First-principles data

| crystal | system | functional | remark | energy of the transition state relative to the gas-phase reactant [eV] | energy of the transition state less that on the clean surface, both relative to the gas [eV] |
|---|---|---|---|---|---|
| the reaction MoCl4* → MoCl3* + Cl* on Mo(110) precovered with 3.6 C2H5 per nm² | 1.12 nm² cell | optB88-vdW//rev-vdW-DF2 | the same calculation in rev-vdW-DF2 missed its lab check on clean surfaces' barriers; further bonds break past the saddle | -4.57 | 0.91 |